{"compound": "NaGeP", "space_group": "P6_3mc", "method": "HSE06", "calculated band gap [eV]": 1.10}
{"compound": "KB21H18", "space_group": "P6_3/m", "method": "HSE06", "calculated band gap [eV]": 5.40}